Computed values

r²SCAN+rVV10 gives orthorhombic FeNi₂Bi [No. 53] a magnetic moment of 1.05 μB/atom.
DFT (r2SCAN) gives cubic TiTa₃N₆ [No. 206] a magnetic moment of 0.07 μB/atom.
r²SCAN+rVV10 gives Au2SbSe3 [P-1] a magnetic moment of 0.00 μB/atom.
DFT (r2SCAN) gives tetragonal NaTaWN₄ [No. 82] a magnetic moment of 0.00 μB/atom.